DFT results

Within B3LYP-D3(BJ) energies with OrbMol vibrations in transition-state theory, SiH2(NMe2)2, 150 °C is found to have a log10 of the selectivity for oxide of 8.23. Within B3LYP-D3(BJ) energies with OrbMol vibrations in transition-state theory, MeSi(NMe2)3 at 150 °C is found to have a log10 of the selectivity for oxide of 12.4. Within B3LYP-D3(BJ) energies with OrbMol vibrations in transition-state theory, B(SCC(F)(F)F)3, 450 °C is found to have a log10 of the selectivity for oxide of -0.49. SiMe3(NiPr2), 250 °C was studied in B3LYP-D3(BJ) energies with OrbMol vibrations in transition-state theory, where its log10 of the selectivity for oxide equals 9.60.